Computed values

bare GaAs(110), band of the Hf-Cl stretch of Cl bonded to Hf (the lower in wavenumber of 2 such; 2 modes per cell) at the reacting site after the step HfCl4 → HfCl3* + Cl*, slab model with a cell area of 1.4 nm² by rev-vdW-DF2 (remark: not checked against measurements; the product may have lower forms) -> out-of-plane IR intensity per cell 0.4 km/mol
gas-phase reaction AlH3 → AlH + H2 by transition-state theory on r2SCAN-D4//PBE0-D3(BJ) with Lindemann falloff (remark: the same calculation in ωB97M-V missed its lab check on main-group rates) -> log10 k (s⁻¹) at 300 °C in 100 Pa N₂ -11.6
fragmentation of Rh(111)-bound BHOC(CF₃)(CHC(CF₃)(O)) into BH and hexafluoroacetylacetonate (hfac) adsorbates, hfac: hexafluoroacetylacetonate by harmonic transition-state theory on RPBE//rev-vdW-DF2 -> log10 of the rate constant of the forward reaction in s⁻¹ at 200 °C -1.4, log10 of the rate constant of the forward reaction in s⁻¹ at 300 °C 1.2, log10 of the rate constant of the forward reaction in s⁻¹ at 400 °C 3.0, log10 of the site-normalized backward rate constant in s⁻¹ at unit coverages, 300 °C 6.3
the gas-phase dissociation RuO4⁻ → RuO3⁻ + O by ωB97M-V//ωB97X-D3(BJ) (remark: not checked against measurements; unsure, as CCSD(T) disagrees) -> E_diss at 0 K 3.43 eV
substitutional Pt on the Se site in freestanding 2H-MoSe₂ monolayer by HSE06 (remark: a hybrid suits the metal reservoir poorly; a lower bound, as the guest's own compounds aren't counted; not checked against measurements) -> formation energy in charge state 0, Mo-rich conditions, with Pt in equilibrium with fcc Pt 1.56 eV, formation energy in charge state 0, Se-rich conditions, with Pt in equilibrium with fcc Pt 2.71 eV
Cu diffusion along the (10-12)[1-210] symmetric tilt grain boundary in hcp Ru by PBEsol (remark: the same calculation in r2SCAN missed its lab check; may depend on the cell's width) -> change in diffusion activation energy from bulk to boundary (direction of lowest activation energy) -1.07 eV, effective boundary activation energy with segregation, Q_gb + E_seg, minus the bulk activation energy (lowest-Q direction) -1.68 eV
alpha-Al2O3 in R-3c, F on O's site next to a vacancy of Al, charge 0, spin 1, about C1 symmetry, nucleus: O with 4 Al at 1.86 to 2.07 Å, 2.28 Å from the atom with the most spin by HSE06 -> oxygen-17 hyperfine interaction tensor eigenvalue closest to zero -4.93 MHz, oxygen-17 hyperfine interaction tensor eigenvalue with the middle absolute value -5.04 MHz, ¹⁷O HFC principal value A_ii (greatest in magnitude) -41.8 MHz, core-polarization contribution to the ¹⁷O isotropic hyperfine coupling constant 10.0 MHz
HNMe2 adsorbed on Si(110), with one H on each top Si atom, coverage 0.80 per nm², intact by r2SCAN+rVV10 -> distortion energy of the surface on adsorption 0.03 eV, energy cost of distorting the adsorbate from its free geometry to its adsorbed geometry 0.00 eV, interaction energy between the distorted adsorbate and distorted surface -0.36 eV, change in nonlocal dispersion energy on adsorption -0.18 eV
wurtzite Al0.67Sc0.33N with Ca on 4.17% of the cation sites and Ti on 4.17% of the cation sites, stress-free, one quasi-random Al28Sc16Ti2Ca2N48 cell, single domain by r2SCAN+rVV10 (remark: this method missed its lab check) -> piezoelectric modulus d33 27.4 pm/V, piezoelectric modulus d31 -9.9 pm/V, piezoelectric modulus d15 -2.6 pm/V, d33,f (clamped film, along c) 13.55 pm/V
TiSi₂ in Fddd, No. 70, (011)-oriented surface, outer planes as cut: Si2/Ti2/Si2/Si2 at depths of 0.0/1.0/1.9/3.0 Å, axes: 4.8 × 8.3 × 8.5 Å by RPBE//rev-vdW-DF2 (remark: not checked against measurements) -> surface energy per unit area 1.74 J/m2
the reaction SiClI3* → SiI3* + Cl* on Si-terminated TiSi(210) (axes b < c < a) by harmonic transition-state theory on rev-vdW-DF2 (remark: this method missed its lab check on barriers; an earlier saddle may be higher; it probably has a faster way to split; no saddle was found on the path) -> log10 of the fraction of gas-phase collisions with the surface that lead to reaction at 300 °C 0.0
cation–anion co-doped tetragonal HfO₂ (P42/nmc) with Y on 6.25% of cation sites and F on 3.12% of anion sites, relaxed lattice parameters and positions (zero stress), one Hf₃₀Y₂O₆₂F₂ SQS, no configurational averaging by r2SCAN+rVV10 (remark: the tetragonal cell is distorted, and is tetragonal only on average; the atoms moved further after the cell was relaxed, which leaves some stress) -> crystal volume per cation-sublattice site 33.41 Å^3